| Formula | System | Functional | Remark | Energy relative to the polar orthorhombic Pca2_1 phase [meV per formula unit] |
|---|---|---|---|---|
| (Y, W) co-doped monoclinic Hf0.5Zr0.5O2 (P21/c) with 6.25% Y and 3.12% W on the cation sites | fully relaxed, single Zr15Hf14Y2WO64 SQS | LDA | not checked against measurements | -36.0 |